Calculated properties

AlN, defect pair of titanium on the aluminum site and yttrium on the aluminum site (Ti(Al)–Y(Al)), charge 0, spin 1/2, about Cs symmetry, nucleus: N with 3 Al at 1.90 to 1.92 Å, 1 Ti at 2.05 Å and 1 Y at 2.90 Å, 2.05 Å from the atom with the most spin / HSE06 hybrid DFT / ¹⁴N Fermi contact hyperfine constant: -2.61 MHz / ¹⁴N dipolar HFCC A_dip (A∥ = A_iso + 2A_dip): 1.54 MHz / ¹⁴N quadrupole coupling constant e²qQ/h: -0.69 MHz / η_EFG: 0.22 / site spin magnetisation (Voronoi-cell integration): 0.034 electrons / PAW-sphere s spin population of the atom: -0.001 electrons
GaN, iridium on the gallium site (Ir(Ga)), charge +1, spin 1/2, about Cs symmetry, nucleus: N with 3 Ga at 1.94 to 1.99 Å and 1 Ir at 1.99 Å, 1.99 Å from the atom with the most spin, mean of 2 alike / DD-PBE0 on HSE06 geometries / ¹⁴N Fermi contact hyperfine constant: 15.7 MHz / ¹⁴N dipolar HFCC A_dip (A∥ = A_iso + 2A_dip): 6.54 MHz / ¹⁴N quadrupole coupling constant e²qQ/h: 1.12 MHz / site spin magnetisation (Voronoi-cell integration): 0.120 electrons
BN (space group F-43m), C on B's site next to O on N's site, charge +1, spin 1/2, about C3v symmetry, nucleus: N with 1 C at 1.44 Å and 3 B at 1.58 to 1.60 Å, 1.44 Å from the atom with the most spin, mean of 3 alike / r2SCAN on HSE06 geometries (remark: in a test radical the isotropic part was over 25% off the all-electron value) / ¹⁴N Fermi contact hyperfine constant: -3.28 MHz / ¹⁴N dipolar HFCC A_dip (A∥ = A_iso + 2A_dip): 1.94 MHz
β-Si3N4 (space group P63/m), Ag on Si's site, charge -2, spin 1/2, about Cs symmetry, nucleus: N with 2 Si at 1.65 Å and 1 Ag at 2.05 Å, 2.05 Å from the atom with the most spin / DD-PBE0 on HSE06 geometries / ¹⁴N Fermi contact hyperfine constant: 19.8 MHz / ¹⁴N dipolar HFCC A_dip (A∥ = A_iso + 2A_dip): 4.82 MHz / ¹⁴N quadrupole coupling constant e²qQ/h: -1.93 MHz / site spin magnetisation (Voronoi-cell integration): 0.096 electrons